Computed values

Formula & Space group & System & Functional & Result \\
\hline
tetragonal AuFe$_2$Zn intermetallic & P4/mmm, no. 123 & - & HSE06 & mean atomic volume 14.5 Å^3/atom \\
Na2Li2SnO4 & C2/m & +3% uniaxial strain along [100] & LDA & elastic strain energy 3.458 meV per atom; uniaxial stress (+ tensile, − compressive) 3.224 GPa \\
Mg3Cu2In & P4/mmm & on the lattice of Mg3Pd2In & rVV10 & calculated bandgap energy 0.00 eV \\
tetragonal FePdAl$_2$ intermetallic & P4/mmm, no. 123 & - & MACE-MPA-0 (machine-learned potential) & mean atomic volume 12.9 Å^3/atom \\